[rVV10] Sr2RuFeO6 (space group P4/mmm): total magnetic moment per atom = 0.42 μ_B/atom
[PBE+U] Fe₂Zn₂OF₆ (space group Fd3̄m): total magnetic moment per atom = 0.00 μ_B/atom
[PBEsol] NdVO3 (space group Pm-3m): total magnetic moment per atom = 0.71 μ_B/atom
[r2SCAN] MgMn₇O₈ (space group Cm): total magnetic moment per atom = 0.31 μ_B/atom
[rSCAN] huntite-type LaFe₃B₄O₁₂, +0.75% biaxial strain in the (0001) plane (remark: not the ground state): total magnetic moment per atom = 0.75 μ_B/atom
[PBEsol] YTi₂Si₂ (space group P3̄m1): total magnetic moment per atom = 0.33 μ_B/atom
[LDA] CdNiO2 (space group R-3m): total magnetic moment per atom = 0.49 μ_B/atom
[r2SCAN] CeAu4Si2 (space group Cmmm), +3% biaxial strain in the (100) plane: total magnetic moment per atom = 0.14 μ_B/atom
[LDA] MnS (manganous sulfide) (space group P6₃/mmc), at 3 GPa: total magnetic moment per atom = 0.00 μ_B/atom
[PBEsol] AgCrF₃ (space group I4/mcm): total magnetic moment per atom = 0.75 μ_B/atom
[r2SCAN+rVV10] Co₂PdPtNi₂ (space group P3m1): total magnetic moment per atom = 0.99 μ_B/atom
[PBE] L11 NiCu: total magnetic moment per atom = 0.03 μ_B/atom